First-principles data

the AlF3/Mo(111) adsorption system was studied in RPBE//rev-vdW-DF2 (remark: the same calculation in rev-vdW-DF2 missed its lab check on binding energies), where its Gibbs adsorption energy within the harmonic approximation at 200 °C and 10 Pa equals -1.22 eV, its Gibbs adsorption energy within the harmonic approximation at 300 °C and 10 Pa equals -0.97 eV and its Gibbs adsorption energy within the harmonic approximation at 400 °C and 10 Pa equals -0.71 eV.